Simulation summary

formula; symmetry; case; functional; remark; result
SrCuO₆I; P312, trigonal; neutral point defect Iᵢ, 27-atom cell; DFT-r2SCAN; doubtful: two programs disagree under PBEsol; "total spin moment per cell 3 μB; max. atomic spin moment ms 0.682 μB"
VRu₂Si; P4/mmm, tetragonal; point defect Cr_V, 1 in 8; DFT-r2SCAN; doubtful: two programs disagree under PBEsol; total spin moment per cell 8.387 μB
CaMnC₂O₆; R3̄, rhombohedral; point defect Bi_Ca, 1 in 4; DFT-PBEsol; -; "total spin moment per cell 19 μB; max. atomic spin moment ms 4.457 μB"
wurtzite-derived ZnSiN₂; -; point defect Rh_Zn, 1 in 8; DFT-r2SCAN; -; "total spin moment per cell 3 μB; max. atomic spin moment ms 1.786 μB"
Ge₃Si; P3m1, trigonal; point defect Bi_Si (site 1 of 4), 1 in 12; DFT (LDA); doubtful; "total spin moment per cell 0.284 μB; max. atomic spin moment ms 0.042 μB"
Zn2TiO4; P4322; Ag substituting for Zn (6-fold site), 1 in 8; BEEF-vdW; doubtful; "total spin moment per cell 0.252 μB; max. atomic spin moment ms 0.104 μB"
MgFe2O4; P2/m; Ru substituting for Fe, 1 in 8; DFT-r2SCAN; -; "total spin moment per cell 2 μB; max. atomic spin moment ms 3.831 μB"
In₂Ge₂O₇; Fd3̄m, cubic; point defect B_Ge, 1 in 8; DFT-PBEsol; -; "total spin moment per cell 1 μB; max. atomic spin moment ms 0.274 μB"
Rb₆Zn₃PTe₅; P1, triclinic; middle pair; DFT (LDA); -; "total spin moment per cell 2 μB; max. atomic spin moment ms 0.775 μB"
SnBiSbTe₄; -; neutral point defect Te_Sb in a sheet, 28-atom cell; BLYP; doubtful; "total spin moment per cell 0.000 μB; max. atomic spin moment ms 0.000 μB"
Cs₅Nb₂S₄Cl₉; Immm, orthorhombic; point defect Ti_Nb, 1 in 4; DFT-r2SCAN; -; "total spin moment per cell 1 μB; max. atomic spin moment ms 0.434 μB"
InAl₃N₄; Pm, monoclinic; neutral point defect V_N (site 4 of 8), 32-atom cell; r2SCAN+D3(BJ); -; "total spin moment per cell 1 μB; max. atomic spin moment ms 0.058 μB"